Computed values

Task: estimate the TM result for ScYTe [No. 129].
Answer: density of electronic states g(E) within roughly 0.4 eV on either side of the Fermi level 0.833 states/eV per atom

Q: What does HSE06+D3 give for GaCl2I [P-1] (at 0.5 GPa)?
A: The frequency of the lowest Γ-point optical mode (negative values denote imaginary frequencies) is 36.31 cm^-1.